formula, symmetry, system, functional, remark, atomic volume [Å3/atom]
orthorhombic ordered Zr0.75Ti0.25Se2, Pmm2, -, GFN1-xTB (tight binding), doubtful: it relaxed to a cell whose proportions differ from the given one's by over 8%, 23.8
triclinic ScAl5WO12, P1, -, SevenNet-l3i5 (machine-learned potential), -, 9.8
Co4GeSi3, R3, at 2.5 GPa, DFT (r2SCAN), -, 10.9
rhombohedral LaLuO3, R-3c, at a pressure of 4 GPa, MACE-MPA-0 (machine-learned potential), -, 14.3